Computed values

r²SCAN run on La₂Cu₁₅Zn₂ [R3̄m] finished: G = 28 GPa, tensile modulus = 79 GPa
r²SCAN run on Sc₃ReSi₃ [Pnma] (remark: the magnetic order is undecided) finished: net magnetic moment μ = 0.04 Bohr magnetons per atom